Simulation summary

Within HSE06+D3(BJ), a freestanding sheet of WMoS2Se2 in Pmc2_1 (1L) is found to have an average electron effective mass of 0.36 m0.
Within SevenNet-0 (machine-learned potential), S substituting for N in Li3N in P6/mmm (1 in 8) is found to have a substitutional energy of -1.90 eV.